Computed values

According to r2SCAN with HSE06 band edges, interstitial Ga in In3GaO6 (R-3) (in the growth that favours it most) (remark: further charges may be stable) has a formation energy with Fermi level at valence band top (charge +1) of 0.22 eV.
According to r2SCAN with HSE06 band edges, Al on Ga's site in Ga2O3 (Pbcn) (in the growth that favours it most) has a formation energy with Fermi level at valence band top (charge +1) of -0.59 eV and a formation energy with Fermi level at valence band top (charge 0) of 0.41 eV.
According to r2SCAN+rVV10 with HSE06 band edges, N on Br's site in ThNBr (P4/nmm) (in the growth that favours it most) (remark: further charges may be stable) has a formation energy with Fermi level at valence band top (charge +4) of -0.92 eV, a formation energy with Fermi level at valence band top (charge +3) of -0.34 eV and a formation energy with Fermi level at valence band top (charge +2) of 0.34 eV.
According to r2SCAN with HSE06 band edges, a cobalt atom occupying a gallium lattice site in orthorhombic ordered Ba0.5Ca0.5Ga2O4 (#44) (under the most favorable growth conditions for the defect) (remark: further charges may be stable) has a formation energy with Fermi level at valence band top (charge +2) of -1.52 eV, a formation energy with Fermi level at valence band top (charge +1) of -1.28 eV, a formation energy with Fermi level at valence band top (charge -1) of 4.15 eV and a formation energy with Fermi level at valence band top (charge -2) of 10.00 eV.
At the r2SCAN with HSE06 band edges level, Y on Dy's site in monoclinic Dy2O3 (C2/m) (site 4i at 0.47 0 0.19, in the growth that favours it most) (remark: further charges may be stable) shows a formation energy with Fermi level at valence band top (charge 0) of 0.01 eV.
According to r2SCAN with HSE06 band edges, a tungsten monovacancy in double perovskite Ca3WO6 (under the most favorable growth conditions for the defect) has a formation energy with Fermi level at valence band top (charge -4) of 16.30 eV and a formation energy with Fermi level at valence band top (charge -6) of 23.82 eV.
According to r2SCAN with HSE06 band edges, a thulium atom occupying a bismuth lattice site in monoclinic Bi2PdZrO6 (#5) (under the most favorable growth conditions for the defect) has a formation energy with Fermi level at valence band top (charge 0) of 0.42 eV.
According to r2SCAN with HSE06 band edges, a chlorine atom occupying an oxygen lattice site in orthorhombic ordered Ba0.5Ca0.5O (#62) (4c site at fractional coordinates (0.16, 0.25, 0.75), growth optimized for forming this defect) (remark: further charges may be stable) has a formation energy with Fermi level at valence band top (charge +1) of -1.83 eV.
At the r2SCAN with HSE06 band edges level, a manganese atom occupying a calcium lattice site in rock-salt CaS (under the most favorable growth conditions for the defect) shows a formation energy with Fermi level at valence band top (charge +2) of -0.23 eV, a formation energy with Fermi level at valence band top (charge +1) of -0.09 eV and a formation energy with Fermi level at valence band top (charge 0) of 0.50 eV.
At the r2SCAN with HSE06 band edges level, Nb on Ti's site in In2TiO5 (Pnma) (in the growth that favours it most) (remark: further charges may be stable) shows a formation energy with Fermi level at valence band top (charge +1) of -3.10 eV and a formation energy with Fermi level at valence band top (charge 0) of 0.58 eV.
At the r2SCAN with HSE06 band edges level, a cobalt atom occupying a zinc lattice site in rhombohedral ZnPtF6 (#148) (under the most favorable growth conditions for the defect) (remark: further charges may be stable) shows a formation energy with Fermi level at valence band top (charge 0) of 0.00 eV.
According to r2SCAN with HSE06 band edges, a gadolinium atom occupying a bismuth lattice site in lisiguangite (BiCuPtS3) (under the most favorable growth conditions for the defect) has a formation energy with Fermi level at valence band top (charge 0) of 0.69 eV.
According to r2SCAN with HSE06 band edges, a native yttrium interstitial in monoclinic YSc3Se6 (#11) (under the most favorable growth conditions for the defect) (remark: further charges may be stable) has a formation energy with Fermi level at valence band top (charge +3) of -2.57 eV.
At the r2SCAN+rVV10 with HSE06 band edges level, a tungsten atom occupying a vanadium lattice site in orthorhombic AgVO3·H2O (#62) (under the most favorable growth conditions for the defect) (remark: further charges may be stable) shows a formation energy with Fermi level at valence band top (charge +1) of -0.97 eV.
According to r2SCAN with HSE06 band edges, a cadmium antisite on the magnesium site in orthorhombic ordered Mg0.25Cd0.75O (#47) (under the most favorable growth conditions for the defect) (remark: Its formation energy is below zero at every Fermi level, so either the crystal takes up this defect in bulk, or a competing phase that would limit it isn't listed) has a formation energy with Fermi level at valence band top (charge 0) of -0.55 eV.
According to r2SCAN with HSE06 band edges, a calcium antisite on the tantalum site in monoclinic Ca4Ta2O9 (#14) (Wyckoff position 4e (0.33, 0.51, 0.16), at the chemical potential limit most favorable to the defect) has a formation energy with Fermi level at valence band top (charge +3) of -0.15 eV.
According to r2SCAN with HSE06 band edges, a chromium atom occupying a hafnium lattice site in o-HfO2 (#29) (under the most favorable growth conditions for the defect) has a formation energy with Fermi level at valence band top (charge +2) of -0.95 eV, a formation energy with Fermi level at valence band top (charge +1) of -0.01 eV, a formation energy with Fermi level at valence band top (charge 0) of 1.43 eV, a formation energy with Fermi level at valence band top (charge -1) of 3.43 eV, a formation energy with Fermi level at valence band top (charge -2) of 7.91 eV and a formation energy with Fermi level at valence band top (charge -3) of 13.90 eV.
At the r2SCAN with HSE06 band edges level, interstitial Cd in MgCdO2 (R3m) (in the growth that favours it most) (remark: further charges may be stable) shows a formation energy with Fermi level at valence band top (charge +2) of -2.06 eV, a formation energy with Fermi level at valence band top (charge +1) of -0.13 eV and a formation energy with Fermi level at valence band top (charge 0) of 1.98 eV.
At the r2SCAN with HSE06 band edges level, a dysprosium atom occupying a vanadium lattice site in monoclinic V2O3(SeO4)2 (#15) (μ_i fixed by the host's decomposition phases) shows a formation energy with Fermi level at valence band top (charge +2) of -0.14 eV, a formation energy with Fermi level at valence band top (charge +1) of 0.20 eV, a formation energy with Fermi level at valence band top (charge -1) of 5.86 eV and a formation energy with Fermi level at valence band top (charge -2) of 7.72 eV.
According to r2SCAN with HSE06 band edges, a niobium atom occupying a tungsten lattice site in tetragonal CaWO4 (under the most favorable growth conditions for the defect) (remark: further charges may be stable) has a formation energy with Fermi level at valence band top (charge 0) of 1.68 eV and a formation energy with Fermi level at valence band top (charge -1) of 3.15 eV.
At the r2SCAN with HSE06 band edges level, a native oxygen interstitial in schafarzikite-type MgSb2O4 (under the most favorable growth conditions for the defect) shows a formation energy with Fermi level at valence band top (charge +2) of 0.08 eV.
According to r2SCAN with HSE06 band edges, a chromium atom occupying a germanium lattice site in tetragonal garnet CaGeO3 (Wyckoff site 4a, (x, y, z) = (0, 0.25, 0.12), atomic chemical potentials minimizing the defect formation energy) (remark: further charges may be stable) has a formation energy with Fermi level at valence band top (charge +1) of -1.84 eV and a formation energy with Fermi level at valence band top (charge 0) of 1.06 eV.
According to r2SCAN with HSE06 band edges, a carbon atom occupying an oxygen lattice site in trigonal BaSb2O6 (#162) (under the most favorable growth conditions for the defect) has a formation energy with Fermi level at valence band top (charge +4) of -2.62 eV, a formation energy with Fermi level at valence band top (charge +3) of -1.53 eV and a formation energy with Fermi level at valence band top (charge +2) of -0.49 eV.
At the r2SCAN with HSE06 band edges level, Cr on V's site in tetragonal scheelite BiVO4 (I41/a) (in the growth that favours it most) shows a formation energy with Fermi level at valence band top (charge +1) of -1.50 eV, a formation energy with Fermi level at valence band top (charge 0) of 0.46 eV and a formation energy with Fermi level at valence band top (charge -1) of 2.44 eV.